{"formula": "AlCp adsorbed on Al-terminated γ-TiAl(110)", "xc": "optB88-vdW//rev-vdW-DF2", "remark": "the same calculation in rev-vdW-DF2 missed its lab check on binding energies", "harmonic ΔG_ads at 200 °C, 10 Pa [eV]": -0.73, "harmonic ΔG_ads at 300 °C, 10 Pa [eV]": -0.49, "harmonic ΔG_ads at 400 °C, 10 Pa [eV]": -0.25}
{"formula": "2×1-reconstructed Si(100) slab with both atoms of every dimer singly Cl-terminated", "case": "C atom (bonded to 2 H, N and C) of intact adsorbed BuNH2, coverage 0.85 per nm²", "xc": "r²SCAN+rVV10", "d_C-H [Å]": 1.09, "d_C-N [Å]": 1.50, "carbon–carbon bond length [Å]": 1.52, "height above the topmost non-hydrogen atom of the adsorbate-free surface [Å]": 1.0}
{"formula": "Mn substitutional at the W site of freestanding single-layer 2H-WS₂", "xc": "dielectric-dependent range-separated hybrid r²SCAN", "stable defect charge q (E_F = midgap) [e]": 0.00, "largest stable q (signed) [e]": 1, "lower limit of the stable charge-state range [e]": -1}
{"formula": "ordered Hf₀.₅Zr₀.₅O₂", "sg": "Pc, monoclinic", "case": "complex formed by nitrogen substituting for oxygen and aluminum substituting for zirconium (N_O–Al_Zr), an ordered alloy, in its lowest form at each charge", "xc": "hybrid DFT (HSE06)", "remark": "the supercell may bias an open shell's anisotropy; not checked against measurements", "(+1/-1) charge transition level above the VBM at -1.5% hydrostatic volume change [eV]": 2.407, "(+1/-1) charge transition level above the VBM at +1.5% hydrostatic volume change [eV]": 2.454, "defect level E(+1/-1) − E_v, (001) biaxial strain of -2% [eV]": 2.376, "defect level E(+1/-1) − E_v, (001) biaxial strain of +2% [eV]": 2.474, "Fermi level above E_V at which the stable charge state changes between +1 and -1, at -1% strain under uniaxial stress along [100] [eV]": 2.425, "Fermi level above E_V at which the stable charge state changes between +1 and -1, at +1% strain under uniaxial stress along [100] [eV]": 2.430}